sX-LDA predicts that the (100) surface of Sr2CeO4 (Pbam) (6.1 Å film) has a theoretical bandgap energy of 2.8 eV.

HSE06 gives a rhenium-on-tungsten substitution (Re$_\text{W}$) (site 5 of 5) in W$_{5}$MoIr$_{5}$Cu (Pm, #6) (1 out of 10) a substitutional energy of -0.2 eV.

HSE06 gives a thin film exposing the (100) face of CaNi$_{2}$Ga$_{2}$ (thickness of about 8 Å, with substitution of the outermost Ca by Eu) (remark: doubtful: the cells may be in different spin or electronic states, so their differences needn't come from the stated change) a WF of 3.7 eV.

LDA gives a tungsten-on-niobium substitution (W$_\text{Nb}$) in Nb$_{2}$Pd (Fmmm, #69) (1 out of 18) a N(E) within ~0.4 eV of E$_{F}$ of 0.729 states/eV per atom.

PBEsol+DMFT gives Fe$_{5}$SiGe$_{2}$ (I4/mmm, #139) a largest screened d-shell local moment in the paramagnetic phase of 2.279 μB and a maximum instantaneous local moment of a d shell of 2.549 μB.

HISS predicts that the ScZr$_{2}$Zn$_{5}$(100) surface (I4/mmm, #139) (film thickness 6.6 Å) has a theoretical bandgap energy of 0.0 eV.

HSE06 gives a magnesium-on-zirconium substitution (Mg$_\text{Zr}$) in ZrS (P4/nmm, #129) (x_Mg = 12.5%) a N(E) within ~0.4 eV of E$_{F}$ of 0.404 states/eV per atom.

vdW-DF predicts that the (110) surface of Co4ZnAl5 (P4/mmm) (8.0 Å film) has a theoretical bandgap energy of 0.0 eV.

HSE06 predicts that Rb substituting for K (next to 6 Bi and 8 K) in K5AuBi2 (R-3m) (1 in 20) has a theoretical largest gap near E$_{F}$ of 0.804 eV and a theoretical highest occupied to lowest unoccupied eigenvalue gap of 0.804 eV.

LDA predicts that the CrAlF$_{6}$(11$\bar{2}$0) surface (R$\bar{3}$, #148) (film thickness 5.0 Å) has a largest atomic spin magnetic moment of 2.911 μB.

PET-OMat-S (machine-learned potential) gives a cadmium-on-tin substitution (Cd$_\text{Sn}$) (4-fold site) in Ba$_{2}$Pd$_{4}$Sn$_{3}$Bi (P$\bar{4}$m2, #115) (1 out of 9) a substitutional energy of 0.4 eV.

HSE12s gives a 2D sheet of TaSe$_{2}$H (R3m, #160) (layer count 2) a theoretical direct band gap of 3.000 eV.

r2SCAN predicts that MnBi$_{2}$GeS$_{6}$ (R3, #146) (remark: not the ground state; doubtful: the moment doesn't fit the electron count, so bands are partly filled on this k-mesh) has a theoretical highest occupied to lowest unoccupied eigenvalue gap of 0.000 eV.

PET-MAD-S 1.6 (machine-learned potential) gives the Ti$_{2}$IrGe$_{2}$(101) surface (P4/mnc, #128) (film thickness 9.6 Å) a surface energy per unit area of 1.4 J/m2.

HISS predicts that the SrAgIn(10$\bar{1}$0) surface (P$\bar{6}$2m, #189) (film thickness 20.2 Å) has a WF of 2.6 eV.

HSE06 gives the Ni3Sn-type La$_{3}$Al(0001) surface (P6$_{3}$/mmc, #194) (film thickness 10.7 Å) a WF of 3.2 eV.